When Cu2AgInTiSe4 (P-42m) is calculated with r2SCAN (remark: doubtful: the cell and its end members may not have kept one structure), the energy of mixing ΔE_mix (reference states: Ag3InTiSe4 and Cu3InTiSe4, both in space group P-43m) is -24.56 meV/atom.